When CdS2O7 [P-1] is calculated with DFT-PBEsol, the conduction-band effective mass is 0.61 m0.

We ran PBEsol+D3 on Cu₃Li₃P₂S₈ [P1, no. 1] (remark: doubtful) and found that its conduction-band effective mass is 0.84 m0.

We ran r2SCAN+D3(BJ) on C₄Br₄S₃ [P1̄, no. 2] (pressure: 1 GPa) and found that its conduction-band effective mass is 1.32 m0.

We ran SG4 on LuCaLiF₆ [P3, no. 143] (under uniaxial strain of +0.8% in the [11̄00] direction) (remark: doubtful: the differences between the cells may be largely numerical noise or rounding) and found that its conduction-band effective mass is 0.55 m0.